First-principles data

At the PBEsol on r2SCAN+rVV10 geometries level, rock-salt MgO with 4 Ba for Mg in 16 formula units (one quasi-random cell, stress-free, space group P1, pseudocubic axes a ≤ b ≤ c) (remark: not checked against measurements; the rock-salt cell is probably only metastable; the rock-salt cell is partly reconstructed) shows an average a-axis dynamical effective charge of barium of 2.56 e, a mean Born charge of barium in the b direction of 2.87 e, a mean Born effective charge Z*cc of Ba of 2.50 e, an average a-axis dynamical effective charge of magnesium of 2.01 e, a mean Born charge of magnesium in the b direction of 1.95 e and a mean Born effective charge Z*cc of Mg of 1.98 e. According to PBEsol on r2SCAN+rVV10 geometries, BaZrO3 crystallized in a perovskite lattice ((001) film at -1% biaxial strain, space group I4/mcm, pseudocubic axes a ≤ b) (remark: not checked against measurements) has an average a-axis dynamical effective charge of barium of 2.72 e, a mean Born charge of barium in the b direction of 2.72 e, a mean Born effective charge Z*cc of Ba of 2.79 e, an average a-axis dynamical effective charge of zirconium of 6.15 e, a mean Born charge of zirconium in the b direction of 6.15 e and a mean Born effective charge Z*cc of Zr of 6.01 e. At the PBEsol on r2SCAN+rVV10 geometries level, Ruddlesden-Popper-type Ba4Sn3O10 (stress-free, space group I4/mmm, the ideal Ruddlesden-Popper cell's axes a ≤ b) (remark: not checked against measurements) shows an average a-axis dynamical effective charge of barium of 2.69 e, a mean Born charge of barium in the b direction of 2.69 e, a mean Born effective charge Z*cc of Ba of 2.86 e, an average a-axis dynamical effective charge of tin of 4.44 e, a mean Born charge of tin in the b direction of 4.44 e and a mean Born effective charge Z*cc of Sn of 4.07 e. At the PBEsol on r2SCAN+rVV10 geometries level, perovskite SrTiO3 with 3 Ba for Sr in 4 formula units (lowest arrangement found, (001) film at +2% biaxial strain, space group Pmm2, pseudocubic axes a ≤ b) (remark: not checked against measurements; for one orientation of the dopants) shows an average a-axis dynamical effective charge of barium of 2.82 e, a mean Born charge of barium in the b direction of 2.82 e, a mean Born effective charge Z*cc of Ba of 2.72 e, an average a-axis dynamical effective charge of strontium of 2.64 e, a mean Born charge of strontium in the b direction of 2.64 e and a mean Born effective charge Z*cc of Sr of 2.57 e. According to PBEsol on r2SCAN+rVV10 geometries, BaSnO3 crystallized in a perovskite lattice ((111) film at -2% biaxial strain, space group R-3m, pseudocubic axes a ≤ b ≤ c) (remark: not checked against measurements) has an average a-axis dynamical effective charge of barium of 2.79 e, a mean Born charge of barium in the b direction of 2.79 e, a mean Born effective charge Z*cc of Ba of 2.79 e, an average a-axis dynamical effective charge of tin of 4.41 e, a mean Born charge of tin in the b direction of 4.41 e and a mean Born effective charge Z*cc of Sn of 4.41 e. At the PBEsol on r2SCAN+rVV10 geometries level, Mg/Ta-substituted BaTiO3 in the perovskite structure (1 Ti-site Mg and 2 Ti-site Ta per 8 f.u.) (lowest arrangement found, stress-free, space group Cm, pseudocubic axes a ≤ b ≤ c) (remark: not checked against measurements) shows an average a-axis dynamical effective charge of barium of 2.79 e, a mean Born charge of barium in the b direction of 2.81 e, a mean Born effective charge Z*cc of Ba of 2.81 e, an average a-axis dynamical effective charge of magnesium of 2.78 e, a mean Born charge of magnesium in the b direction of 2.68 e and a mean Born effective charge Z*cc of Mg of 2.68 e.